PBEsol gives rhombohedral CdPb4Se2Te3 (space group R3m, rhombohedral) a formation energy of -0.24 eV/atom.